DFT results

Q: What does PBEsol+DMFT give for the neutral Vac_V defect (site 1 of 3) in monoclinic titanium vanadium oxide TiV3O8 (space group Pm) (24-atom supercell)?
A: The maximum dynamically screened moment of a d shell in the paramagnetic state is 0.379 μB and the largest equal-time local magnetic moment of any d shell is 1.507 μB.

Q: What does r²SCAN+D3(BJ)-ATM give for Ga substituting for Zn (site 6 of 6) in CdZn3S2Te2 (space group Cm) (1 in 12)?
A: The ΔE_sub is 1.14 eV.